First-principles data

Formula; Space group; Case; Method; Directionally averaged lattice thermal conductivity κL at room temperature from the r2SCAN phonon BTE [W/m·K]; 300 K lattice thermal conductivity (LTC) in the lowest-κ direction from r2SCAN Boltzmann transport calculations [W/m·K]; Ratio of κL in the most conductive direction to that in the least conductive at room temperature (Boltzmann transport, r²SCAN); r2SCAN BTE mode-averaged phonon linewidth normalized by frequency at room temperature [%]; r2SCAN BTE coherent share of κ_lat at room temperature [%]
Ga5Sb4P; I-4, no. 82; temperature: 300; Boltzmann equation in r²SCAN; 18.74; 18.30; 1.04; 0.44; 0.33